First-principles data

Formula  Space group  Functional  Calculated band gap [eV]
Ga5Te8  P-42m, No. 111  r2SCAN  0.00